Calculated properties

Compound	Symmetry	System	Method	Remark	Result
polar orthorhombic zirconia	-	Gd(Zr) center	DD-RSH-CAM	-	nearest-neighbour distance dNN of Gd (neighbour: O), charge +1 2.15 angstrom; Gd displacement from the ideal lattice site, charge state +1 0.25 angstrom; nearest-neighbour distance dNN of Gd (neighbour: O), charge -1 2.19 angstrom; Gd displacement from the ideal lattice site, charge state -1 0.07 angstrom
ferroelectric LiTaO3	R3c	Gd on Li's site	r²SCAN	-	nearest-neighbour distance dNN of Gd (neighbour: O), charge +2 2.18 angstrom; Gd displacement from the ideal lattice site, charge state +2 0.43 angstrom
rutile tin dioxide	P42/mnm	Gd(Sn) center	HSE06	-	nearest-neighbour distance dNN of Gd (neighbour: O), charge +1 2.12 angstrom; Gd displacement from the ideal lattice site, charge state +1 0.50 angstrom; nearest-neighbour distance dNN of Gd (neighbour: O), charge 0 2.15 angstrom; Gd displacement from the ideal lattice site, charge state 0 0.24 angstrom; nearest-neighbour distance dNN of Gd (neighbour: O), charge -1 2.22 angstrom; Gd displacement from the ideal lattice site, charge state -1 0.00 angstrom
ZnInGaO4	R3m	Gd on Ga's site	r²SCAN	-	nearest-neighbour distance dNN of Gd (neighbour: O), charge 0 2.13 angstrom; Gd displacement from the ideal lattice site, charge state 0 0.07 angstrom
zircon (ZrSiO4)	-	Gd(Zr) center	DD-RSH-CAM	-	nearest-neighbour distance dNN of Gd (neighbour: O), charge +1 2.17 angstrom; Gd displacement from the ideal lattice site, charge state +1 0.22 angstrom; nearest-neighbour distance dNN of Gd (neighbour: O), charge 0 2.19 angstrom; Gd displacement from the ideal lattice site, charge state 0 0.12 angstrom; nearest-neighbour distance dNN of Gd (neighbour: O), charge -1 2.27 angstrom; Gd displacement from the ideal lattice site, charge state -1 0.00 angstrom
sapphire (alumina)	-	Gd(Al) center	HSE06	-	nearest-neighbour distance dNN of Gd (neighbour: O), charge +2 2.09 angstrom; Gd displacement from the ideal lattice site, charge state +2 0.44 angstrom; nearest-neighbour distance dNN of Gd (neighbour: O), charge +1 2.08 angstrom; Gd displacement from the ideal lattice site, charge state +1 0.44 angstrom; nearest-neighbour distance dNN of Gd (neighbour: O), charge 0 2.06 angstrom; Gd displacement from the ideal lattice site, charge state 0 0.42 angstrom
cuprite (cuprous oxide)	-	Gd(Cu) center	DD-RSH-CAM	this charge state isn't settled	nearest-neighbour distance dNN of Gd (neighbour: O), charge +2 2.17 angstrom; Gd displacement from the ideal lattice site, charge state +2 1.09 angstrom; nearest-neighbour distance dNN of Gd (neighbour: O), charge +1 2.18 angstrom; Gd displacement from the ideal lattice site, charge state +1 1.10 angstrom
hafnium oxide	Pca21	Gd(Hf) center	HSE06	-	nearest-neighbour distance dNN of Gd (neighbour: O), charge +1 2.13 angstrom; Gd displacement from the ideal lattice site, charge state +1 0.25 angstrom; nearest-neighbour distance dNN of Gd (neighbour: O), charge -1 2.17 angstrom; Gd displacement from the ideal lattice site, charge state -1 0.07 angstrom
rhombohedral YOF	R-3m	Gd on Y's site	HSE06	this charge state isn't settled	nearest-neighbour distance dNN of Gd (neighbour: O), charge -1 2.30 angstrom; Gd displacement from the ideal lattice site, charge state -1 0.06 angstrom; nearest-neighbour distance dNN of Gd (neighbour: O), charge -2 2.29 angstrom; Gd displacement from the ideal lattice site, charge state -2 0.13 angstrom
cubic yttrium oxide	-	Gd(Y) center, 24d Wyckoff site with 6 oxygen neighbors, average site–O distance 2.28 Å	DD-RSH-CAM	this charge state isn't settled	nearest-neighbour distance dNN of Gd (neighbour: O), charge -2 2.27 angstrom; Gd displacement from the ideal lattice site, charge state -2 0.24 angstrom
HZO	Cmmm	Gd(Zr) center	HSE06	-	nearest-neighbour distance dNN of Gd (neighbour: O), charge +1 2.14 angstrom; Gd displacement from the ideal lattice site, charge state +1 0.47 angstrom; nearest-neighbour distance dNN of Gd (neighbour: O), charge -1 2.24 angstrom; Gd displacement from the ideal lattice site, charge state -1 0.01 angstrom
tetragonal tin monoxide	-	Gd(Sn) center	HSE06	-	nearest-neighbour distance dNN of Gd (neighbour: O), charge +1 2.24 angstrom; Gd displacement from the ideal lattice site, charge state +1 0.02 angstrom